Compound & Case & Method & Mean separation of the defect's silicon atom from 3 neighbouring oxygen atoms [Å] \\
\hline
sapphire (aluminum(III) oxide) & Hf-Si pair (Hf_Al–Si_Al), charge state 0, C3 symmetry & PBEsol at r2SCAN's lattice & 1.735 \\